Crystal; Space group; Theory; Average volume per atom [Å³ per atom]
Al8 Ti1; I4/mmm; SevenNet-l3i5 (machine-learned potential); 16.1